Calculated properties

Within MACE-MPA-0+D3(BJ) (machine-learned potential), Y2InAl2N5 (R3m) is found to have a shear modulus (Hill average) of 80.34 GPa, a Young's modulus (Hill average) of 211.4 GPa, an elastic constant C11 of 302.4 GPa, an elastic constant C12 of 160.1 GPa, an elastic constant C13 of 99.60 GPa and an elastic constant C33 of 397.7 GPa. diamond cubic Si (Fd-3m) was studied in DFT (PBEsol), where its shear modulus (Hill average) equals 61.62 GPa, its Young's modulus (Hill average) equals 151.6 GPa, its elastic constant C11 equals 156.4 GPa, its elastic constant C12 equals 62.38 GPa and its elastic constant C44 equals 73.84 GPa. Experiment gives it a shear modulus of 65.97 GPa (298 K), a Young's modulus of 162 GPa, a C11 of 166 GPa (diamond, single crystal, pure), a C12 of 64 GPa (single crystal, 300 K) and a C44 of 80 GPa (single crystal, 300 K). Within PET-MAD-S 1.6 (machine-learned potential), VZn2Al (#123) is found to have a shear modulus (Hill average) of 76.21 GPa, a Young's modulus (Hill average) of 188.6 GPa, an elastic constant C11 of 190.9 GPa, an elastic constant C12 of 89.58 GPa, an elastic constant C13 of 77.50 GPa and an elastic constant C33 of 204.8 GPa. Ti3CN2 (#63) was studied in PET-OMat-S (machine-learned potential), where its shear modulus (Hill average) equals 180.6 GPa, its Young's modulus (Hill average) equals 437.3 GPa, its highest zone-centre vibration of the computed cell equals 635.6 cm⁻¹, its energy relative to the Cmmm order equals -1.773 meV/atom, its Poisson's ratio (Hill average) equals 0.210 and its longitudinal speed of sound in a polycrystal equals 9.746 km/s. copper (Cu) was studied in PET-OMAD-S (machine-learned potential), where its shear modulus (Hill average) equals 51.65 GPa, its Young's modulus (Hill average) equals 139.2 GPa, its elastic constant C11 equals 185.3 GPa, its elastic constant C12 equals 135.5 GPa and its elastic constant C44 equals 83.77 GPa. Measurements on it find a shear modulus of 48 GPa (polycrystal, 293 K), a Young's modulus of 130 GPa (soft), a C11 of 170 GPa (fcc, single crystal, listed beside 0 K calculations), a C12 of 121 GPa (fcc, single crystal) and a C44 of 75 GPa (from elastic measurements). Ga3P2As (P3m1) was studied in DFT-LDA, where its shear modulus (Hill average) equals 52.29 GPa, its Young's modulus (Hill average) equals 130.1 GPa, its elastic constant C11 equals 163.2 GPa, its elastic constant C12 equals 50.08 GPa and its elastic constant C13 equals 40.16 GPa. TaIr3 (Pm-3m) (on the lattice of ZrIr3) was studied in PET-OMat-S (machine-learned potential), where its shear modulus (Hill average) equals 177.4 GPa, its Young's modulus (Hill average) equals 434.9 GPa, its elastic constant C11 equals 438.5 GPa, its elastic constant C12 equals 176.9 GPa, its elastic constant C44 equals 217.6 GPa and its Poisson's ratio (Hill average) equals 0.226. Within PET-OMat-S (machine-learned potential), ZrHfN2 (#123) is found to have a shear modulus (Hill average) of 131.8 GPa, a Young's modulus (Hill average) of 335.7 GPa, an elastic constant C11 of 414.1 GPa, an elastic constant C12 of 208.6 GPa, an elastic constant C13 of 118.7 GPa and an elastic constant C33 of 503.2 GPa. Within SevenNet-0 (machine-learned potential), MnPtNi6 (Fm-3m) is found to have a shear modulus (Hill average) of 56.31 GPa, a Young's modulus (Hill average) of 154.1 GPa, an elastic constant C11 of 239.3 GPa, an elastic constant C12 of 173.1 GPa and an elastic constant C44 of 80.31 GPa. Within MACE-MPA-0 (machine-learned potential), BaPbZr2O6 (Cmmm) is found to have a shear modulus (Hill average) of 78.13 GPa, a Young's modulus (Hill average) of 199.3 GPa, an energy relative to the Amm2 structure of 9.12 meV/atom, a Poisson's ratio (Hill average) of 0.276, a longitudinal speed of sound in a polycrystal of 6.061 km/s and a transverse speed of sound in a polycrystal of 3.374 km/s. tantalum(III) nitride (TaN) (#187) (lattice parameters set to WN values) was studied in PET-OMAD-S (machine-learned potential), where its shear modulus (Hill average) equals 239.8 GPa, its Young's modulus (Hill average) equals 598.7 GPa, its elastic constant C11 equals 714.5 GPa, its elastic constant C12 equals 264.2 GPa, its elastic constant C13 equals 195.8 GPa and its elastic constant C33 equals 832.8 GPa. Experiment gives unstrained TaN (hexagonal) a Young's modulus of 590 GPa. Ta2NbN3 (#164) was studied in PET-OMat-S (machine-learned potential), where its shear modulus (Hill average) equals 180.9 GPa, its Young's modulus (Hill average) equals 456.0 GPa and its energy relative to the P63/mmc order equals -0.225 meV/atom. Nb5C6 (#193) was studied in PET-OMat-S (machine-learned potential), where its shear modulus (Hill average) equals 124.3 GPa, its Young's modulus (Hill average) equals 317.1 GPa, its elastic constant C11 equals 414.6 GPa, its elastic constant C12 equals 120.2 GPa, its elastic constant C13 equals 169.0 GPa and its elastic constant C33 equals 370.4 GPa. Within PBE+D3(BJ), alpha-CsPbI3 (Pm-3m) is found to have a shear modulus (Hill average) of 8.08 GPa, a Young's modulus (Hill average) of 21.02 GPa, an elastic constant C11 of 42.55 GPa, an elastic constant C12 of 5.04 GPa and an elastic constant C44 of 4.23 GPa. cubic perovskite rubidium calcium trichloride was studied in MACE-MPA-0 (machine-learned potential), where its shear modulus (Hill average) equals 12.12 GPa, its Young's modulus (Hill average) equals 31.07 GPa, its elastic constant C11 equals 51.47 GPa, its elastic constant C12 equals 9.86 GPa, its elastic constant C44 equals 8.31 GPa and its Poisson's ratio (Hill average) equals 0.282. Within PET-OMAD-S (machine-learned potential), In4AlSb5 (#44) is found to have a shear modulus (Hill average) of 20.99 GPa, a Young's modulus (Hill average) of 53.81 GPa, a Poisson's ratio (Hill average) of 0.282, a Vickers hardness (empirical estimate) of 3.169 GPa, a longitudinal speed of sound in a polycrystal of 3.563 km/s and a transverse speed of sound in a polycrystal of 1.963 km/s.